[transition-state theory on r2SCAN+rVV10] amorphous SiO2 with 4.1×10¹⁴ OH/cm², reaction [C4H9O3P]H* + Hf(NMe2)4 → [C4H9O3P]Hf(NMe2)3* + HNMe2 (Hf(NMe2)4 = tetrakis(dimethylamido)hafnium) at a full inhibitor layer of butylphosphonic acid (bound by BuPO3H2 + OH* → PC4H10O3* + H2O; 3.4 per nm²), 1.45 nm² cell, gas at 10 Pa (remark: not checked against measurements; a chelated product may be lower; from a constrained structure, not a true saddle; one patch of a glass that a learned potential made; the slab has a lower form; the top may be a constrained point on the way into the layer; with estimated vibrations): common logarithm of the net per-site reaction rate in s⁻¹ at 150 °C, competition from other reactions ignored = -0.2, common logarithm of the net per-site reaction rate in s⁻¹ at 250 °C, competition from other reactions ignored = -1.2, common logarithm of the net per-site reaction rate in s⁻¹ at 350 °C, competition from other reactions ignored = -1.8